| Compound | Case | Functional | Remark | Result |
|---|---|---|---|---|
| amorphous HfO2 with 6.7 OH per nm² | reaction SiMe3(NEt2) → SiMe3* + NEt2* (with one of the surface's OH pulled off it and onto the Si, so that the unit has no bond to the surface; SiMe3(NEt2) = (diethylamino)trimethylsilane), 1.19 nm² cell | r2SCAN+rVV10 | this method missed its lab check on barriers; one patch of a glass that a learned potential made | activation barrier (from the adsorbed state) 1.57 eV; transition-state energy (relative to the separated reactants) 0.46 eV |
| bare TiN(100) | reaction Ru(tmm)(CO)3 → Ru(tmm)(CO)2* + CO* (Ru(tmm)(CO)3 = tricarbonyl(trimethylenemethane)ruthenium) at a full inhibitor layer of butanoic acid (bound by nPrCOOH → C4H7O2* + ½ H2; 5.6 per nm²), less one molecule per cell,, 1.78 nm² cell, gas at 10 Pa | transition-state theory on r2SCAN+rVV10 | not checked against measurements; a higher saddle may lie on the way; from a constrained structure, not a true saddle; its electronic state is in doubt; with estimated vibrations | log10 of the net rate per site in s⁻¹, ignoring competing reactions (150 °C) -26.8; log10 of the net rate per site in s⁻¹, ignoring competing reactions (250 °C) -22.1; log10 of the net rate per site in s⁻¹, ignoring competing reactions (350 °C) -19.0 |
| pristine Cu(111) | RuO4 adsorbed on a full inhibitor layer of isopropanol (bound by iPrOH → C3H7O* + ½ H2; 3.4 per nm²), less one molecule per cell,, 10 Pa gas pressure, 1.48 nm² cell | transition-state theory on rev-vdW-DF2//r2SCAN+rVV10 | not checked against measurements; the inhibitors move aside, over an unknown barrier; with estimated vibrations | log10 of the equilibrium fractional coverage by the intact molecule, ignoring reactions (250 °C) 0.0 |
| pristine Ru(0001) | reaction Ru(tmm)(CO)3 → Ru(tmm)(CO)2* + CO* (Ru(tmm)(CO)3 = tricarbonyl(trimethylenemethane)ruthenium) at a full inhibitor layer of imidazole (bound by imidazole → C3H3N2* + ½ H2; 4.4 per nm²), 10 Pa gas pressure, 1.57 nm² cell | transition-state theory on r2SCAN+rVV10 | not checked against measurements; a spectator ligand has slipped on or left its metal; the inhibitors move aside, over an unknown barrier; with estimated vibrations | log10 of the net rate per site in s⁻¹, ignoring competing reactions (150 °C) -23.8; log10 of the net rate per site in s⁻¹, ignoring competing reactions (250 °C) -19.5; log10 of the net rate per site in s⁻¹, ignoring competing reactions (350 °C) -16.5 |
| NiSi(010) (bare, space group Pnma, shortest axis b) | reaction [C4H9S]* + Ru(EtCp)2 → EtCp* + [C4H9S]Ru(EtCp) (Ru(EtCp)2 = bis(ethylcyclopentadienyl)ruthenium) at a full inhibitor layer of butanethiol (bound by BuSH → C4H9S* + H*; 4.4 per nm²), less one molecule per cell,, slab cell with a surface area of 1.13 nm² | optB88-vdW//r2SCAN+rVV10 | not checked against measurements; from a constrained structure, not a true saddle; the reference layer relaxed to a lower form; the slab has a lower form | transition-state energy (relative to the separated reactants) 2.66 eV; activation barrier (from the adsorbed state) 3.51 eV |
| a-MoO₃ surface (4.1 OH nm⁻²) representing the native oxide of molybdenum | reaction O-H* + Ru(EtCp)2 → O-Ru(EtCp)* + EtCpH (Ru(EtCp)2 = bis(ethylcyclopentadienyl)ruthenium) at a full inhibitor layer of pyridine (bound by pyridine → C5H4N* + H*; 2.0 per nm²), less one molecule per cell,, 10 Pa gas pressure, 1.46 nm² cell | transition-state theory on HSE06-D3(BJ)//r2SCAN+rVV10 | not checked against measurements; a structure isn't fully relaxed; from a constrained structure, not a true saddle; one patch of a glass that a learned potential made; with estimated vibrations | Arrhenius activation energy of the reaction from the adsorbed state (250 °C) 1.30 eV; log10 of the rate constant of the reaction from the adsorbed state in s⁻¹ (250 °C) 0.7; log10 of the reaction probability per collision (250 °C) -13.5 |
| 4H-SiC(0001) surface with one OH group bonded to each topmost Si | reaction O-H* + Hf(OtBu)4 → O-Hf(OtBu)3* + tBuOH (Hf(OtBu)4 = tetrakis(tert-butoxo)hafnium), slab cell with a surface area of 1.80 nm² | r2SCAN+rVV10 | this method missed its lab check on barriers; on the hexagonally stacked one of this polytype's two terraces | activation barrier (from the adsorbed state) 0.51 eV; transition-state energy (relative to the separated reactants) -0.37 eV |
| amorphous Ta₂O₅ at an OH density of 4.7 per nm² with adsorbed Ru(chd)(CO)₂*, formed by loss of CO from Ru(chd)(CO)₃ | reaction Ru(chd)(CO)2* + H2 → Ru(chd)(CO)(H2)* + CO, slab cell with a surface area of 1.27 nm² | r2SCAN+rVV10 | not checked against measurements; one patch of a glass that a learned potential made; the ligand could probably leave far faster unaided; the precursor's own reaction is doubtful; the slab has a lower form | activation barrier (from the adsorbed state) 1.77 eV; transition-state energy (relative to the separated reactants) 1.67 eV |
| pristine W(110) | SiH2I2 adsorbed on a full inhibitor layer of butanethiol (bound by BuSH → C4H9S* + ½ H2; 6.1 per nm²), less one molecule per cell,, 10 Pa gas pressure, 1.48 nm² cell | transition-state theory on r2SCAN+rVV10 | not checked against measurements; the reference layer relaxed to a lower form; with estimated vibrations | log10 of the equilibrium fractional coverage by the intact molecule, ignoring reactions (400 °C) -10.8 |
| β-Si₃N₄(0001) with 6.0 Si-H/nm² and 6.0 NH/nm² | reaction Si-H* + Hf(NMe2)4 → Si-NMe2* + HfH(NMe2)3 (Hf(NMe2)4 = tetrakis(dimethylamido)hafnium), 10 Pa gas pressure, 1.50 nm² cell | transition-state theory on r2SCAN+rVV10 | this method missed its lab check on sticking probabilities; with estimated vibrations | log10 of the net rate per site in s⁻¹, ignoring competing reactions (150 °C) -13.9; log10 of the net rate per site in s⁻¹, ignoring competing reactions (250 °C) -12.6; log10 of the net rate per site in s⁻¹, ignoring competing reactions (350 °C) -11.7; log10 of the net rate per site in s⁻¹, ignoring competing reactions (450 °C) -11.0 |
| bare NiAl(110) slab | bis(ethylcyclopentadienyl)ruthenium adsorbed on a full inhibitor layer of aniline (bound by aniline → C6H6N* + ½ H2; 4.3 per nm²), slab cell with a surface area of 0.92 nm² | optB88-vdW//r2SCAN+rVV10 | not checked against measurements | molecular adsorption energy (negative if bound) -1.02 eV |
| AlN(0001), with NH2 on three in four of the top Al atoms and NH3 on the rest, carrying the product of Ru(chd)(CO)3 → Ru(chd)(CO)2* + CO | reaction Ru(chd)(CO)2* + H2 → Ru(chd)(CO)(H2)* + CO (with further changes of bonds), 1.00 nm² cell | r2SCAN+rVV10 | not checked against measurements; a higher saddle may lie on the way; the ligand could probably leave far faster unaided; the polar slab has an unscreened field; the reference surface relaxed to a lower form; the saddle may be that of another motion; the surface rearranged as it relaxed | transition-state energy (relative to the separated reactants) 2.20 eV |
| hydroxylated hexagonal La₂O₃(0001) (10.0 OH/nm²) | reaction Hf(NMe2)4 → Hf(NMe2)3* + NMe2* (Hf(NMe2)4 = tetrakis(dimethylamido)hafnium), slab cell with a surface area of 1.20 nm² | rev-vdW-DF2//r2SCAN+rVV10 | r2SCAN+rVV10 missed its lab check on barriers; a lower path may exist; the slab has a lower form; the surface has many forms, and lower ones may exist | transition-state energy (relative to the separated reactants) -0.33 eV |
| pristine cubic TaN(100), distorted | reaction hexyne → C6H10* (in which its C bonds to the surface's N; hexyne = 3-hexyne), 10 Pa gas pressure, 1.54 nm² cell | transition-state theory on r2SCAN+rVV10 | this method missed its lab check on sticking probabilities; a structure isn't fully relaxed; the ideal slab's distortion is peculiar to this cell; with estimated vibrations | log10 of the prefactor of the reaction from the adsorbed state in s⁻¹ (250 °C) 12.0; log10 of the rate constant of the reaction from the adsorbed state in s⁻¹ (250 °C) -0.6 |
| a-SiO₂ with a surface OH coverage of 4.1 per nm² | reaction OH* + Si(OH)(OtBu)3 → C12H27O4Si* + H2O (Si(OH)(OtBu)3 = tris(tert-butoxy)(hydroxy)silane) at a full inhibitor layer of (dimethylamino)trimethylsilane (bound by SiMe3(NMe2) + H* → SiC3H9* + C2H7N; 2.8 per nm²), less one molecule per cell,, slab cell with a surface area of 1.45 nm² | optB88-vdW//r2SCAN+rVV10 | not checked against measurements; one patch of a glass that a learned potential made; the slab has a lower form | transition-state energy (relative to the separated reactants) 0.27 eV; activation barrier (from the adsorbed state) 1.56 eV; shift of the transition-state energy by the inhibitor (inhibited less uninhibited surface, each at its best site) 0.60 eV; reaction energy (from the separated reactants to the adsorbed products) -0.34 eV; reaction energy (from the separated reactants to the separated products) 0.00 eV |
| bare amorphous Al2O3 | reaction Ru(EtCp)2 → Ru(EtCp)* + EtCp* (Ru(EtCp)2 = bis(ethylcyclopentadienyl)ruthenium) at a full inhibitor layer of aniline (bound by aniline → C6H6N* + H*; 2.7 per nm²), less one molecule per cell,, 1.11 nm² cell, gas at 10 Pa | transition-state theory on rev-vdW-DF2//r2SCAN+rVV10 | not checked against measurements; an unconfirmed saddle; crowded by its periodic images; one patch of a glass that a learned potential made; the product can fall back, so it assumes a further step that takes 1 s; with estimated vibrations | log10 of the net rate per site in s⁻¹, ignoring competing reactions (150 °C) -44.2; log10 of the net rate per site in s⁻¹, ignoring competing reactions (250 °C) -38.4; log10 of the net rate per site in s⁻¹, ignoring competing reactions (350 °C) -34.4 |
| wz-CoO(0001) with 5.7 bridging OH nm⁻², as a model of the native oxide on cobalt | reaction Ru(tmm)(CO)3 → C7H5O3Ru* + H* (by C-H scission, and then H2O leaves to the gas; Ru(tmm)(CO)3 = tricarbonyl(trimethylenemethane)ruthenium) at a full inhibitor layer of aniline (bound by aniline + OH* → C6H6N* + H2O; 3.6 per nm²), slab cell with a surface area of 1.40 nm² | optB88-vdW//r2SCAN+rVV10 | not checked against measurements; other bonds change too; this method nearly closes the oxide's gap | reaction energy (from the separated reactants to the adsorbed products) 0.59 eV |
| hydroxylated m-ZrO₂(1̄11) with 4.5 bridging OH/nm² | tetrakis(dimethylamido)zirconium adsorbed on a full inhibitor layer of acetylacetone (enol) (bound by Hacac + OH* → C5H7O2* + H2O; 3.0 per nm²), 10 Pa gas pressure, 1.33 nm² cell | transition-state theory on rev-vdW-DF2//r2SCAN+rVV10 | not checked against measurements; with estimated vibrations | log10 of the equilibrium fractional coverage by the intact molecule, ignoring reactions (250 °C) -10.6 |
| amorphous WO3 with 4.1 OH per nm² (a model of tungsten's native oxide) | reaction O-[C5H13O2Si]* + HfCl4 → O-HfCl3* + [C5H13O2Si]Cl at a full inhibitor layer of trimethoxy(propyl)silane (bound by Si(nPr)(OMe)3 + H* → SiC5H13O2* + CH4O; 2.0 per nm²), 1.46 nm² cell, gas at 10 Pa | transition-state theory on HSE06-D3(BJ)//r2SCAN+rVV10 | not checked against measurements; from a constrained structure, not a true saddle; one patch of a glass that a learned potential made; with estimated vibrations | log10 of the rate constant of the reaction from the adsorbed state in s⁻¹ (250 °C) -10.8 |
| bare Pt(111) | reaction Hf(NMe2)4 → Hf(NMe2)3* + NMe2* (Hf(NMe2)4 = tetrakis(dimethylamido)hafnium) at a full inhibitor layer of butanal (bound by butanal → C4H7O* + ½ H2; 5.4 per nm²), 1.67 nm² cell, gas at 10 Pa | transition-state theory on rev-vdW-DF2//r2SCAN+rVV10 | not checked against measurements; from a constrained structure, not a true saddle; the reference layer relaxed to a lower form; with estimated vibrations | log10 of the rate constant of the reaction from the adsorbed state in s⁻¹ (250 °C) -31.9 |
| pristine Mo(110) | reaction Mo(CO)6 → Mo(CO)5* + CO* at a full inhibitor layer of N,N-dimethylaniline (bound by PhNMe2 → C8H10N* + ½ H2; 2.0 per nm²), less one molecule per cell,, 10 Pa gas pressure, 1.54 nm² cell | transition-state theory on rev-vdW-DF2//r2SCAN+rVV10 | not checked against measurements; an unconfirmed saddle; the product can fall back, so it assumes a further step that takes 1 s; with estimated vibrations | log10 of the net rate per site in s⁻¹, ignoring competing reactions (150 °C) 2.5; log10 of the net rate per site in s⁻¹, ignoring competing reactions (250 °C) 2.3; log10 of the net rate per site in s⁻¹, ignoring competing reactions (350 °C) 2.2 |
| bare CoSi₂(111) slab with a Si-Co-Si top trilayer | reaction HfCl4 → HfCl3* + Cl* at a full inhibitor layer of aniline (bound by aniline → C6H6N* + H*; 3.6 per nm²), less one molecule per cell,, slab cell with a surface area of 1.10 nm² | rev-vdW-DF2//r2SCAN+rVV10 | not checked against measurements | reaction energy (from the separated reactants to the adsorbed products) -1.07 eV |
| disordered RuO2 layer on Ru(0001), with 3.8 OH per nm² (a model of ruthenium's native oxide), carrying the product of O-H* + MoOCl4 → O-MoOCl3* + HCl | reaction MoOCl3* + H2 → MoHOCl2* + HCl, slab cell with a surface area of 1.57 nm² | rev-vdW-DF2//r2SCAN+rVV10 | not checked against measurements; its electronic state is in doubt; one patch of a glass that a learned potential made | activation barrier (from the adsorbed state) 1.04 eV; transition-state energy (relative to the separated reactants) 0.95 eV; reaction energy (from the separated reactants to the adsorbed products) 0.84 eV; reaction energy (from the separated reactants to the separated products) 1.04 eV; desorption energy of the gaseous product 0.20 eV |
| dimerized Si(100)-(2×1) surface saturated with one Cl atom per dimer atom | reaction Cl* + Hf(MeCp)2Me(OMe) → Me* + Hf(MeCp)2Cl(OMe) (Hf(MeCp)2Me(OMe) = methoxo(methyl)bis(methylcyclopentadienyl)hafnium), 10 Pa gas pressure, 1.18 nm² cell | transition-state theory on HSE06-D3(BJ)//r2SCAN+rVV10 | r2SCAN+rVV10 missed its lab check on sticking probabilities; a lower path may exist; the saddle covers only part of the step | log10 of the net rate per site in s⁻¹, ignoring competing reactions (150 °C) -4.0; log10 of the net rate per site in s⁻¹, ignoring competing reactions (250 °C) -3.8; log10 of the net rate per site in s⁻¹, ignoring competing reactions (350 °C) -3.6; log10 of the net rate per site in s⁻¹, ignoring competing reactions (450 °C) -3.5 |